Computed values

r2SCAN+D3(BJ) predicts that triclinic Mg5Rh4Ga2 (P-1) has an electronic density of states near the Fermi level (within about 0.4 eV) of 0.247 states/eV per atom.

GGA-PBEsol predicts that V substituting for Ti in TiNbCo5Al (P4/mmm) (1 in 4) has an electronic density of states near the Fermi level (within about 0.4 eV) of 0.640 states/eV per atom, a spin polarisation near the Fermi level of -12.74 %, a total spin moment per cell of 2.064 μ_B and a maximum spin magnetic moment on a single atom of 0.347 μ_B.

r2SCAN-L gives Pt3O4 (Pm-3n) an electronic density of states near the Fermi level (within about 0.4 eV) of 0.691 states/eV per atom.

vdW-DF-cx predicts that a neutral Te antisite on the Se site (Te_Se) (site 1 of 3) in hexagonal Nb2Se3Te (P-6m2) (36 atoms per supercell) has an electronic density of states near the Fermi level (within about 0.4 eV) of 0.812 states/eV per atom.

r2SCAN+D3(BJ)+SOC gives a W-for-Ta substitution (W_Ta) (site 2 of 2) in tetragonal HfTaNbC3 (P4mm) (sublattice concentration 1/8) an electronic density of states near the Fermi level (within about 0.4 eV) of 0.285 states/eV per atom.

LDA predicts that cubic Ta2MoOs (Fm-3m) has an electronic density of states near the Fermi level (within about 0.4 eV) of 0.337 states/eV per atom.

vdW-DF-cx predicts that Sc substituting for Ta in TaS2 (R-3m) (25% Sc) has an electronic density of states near the Fermi level (within about 0.4 eV) of 0.308 states/eV per atom.

GGA-PBEsol predicts that the neutral B vacancy (V_B) in orthorhombic La2Ir5B4 (Fmmm) (33 atoms per supercell) has an electronic density of states near the Fermi level (within about 0.4 eV) of 0.226 states/eV per atom.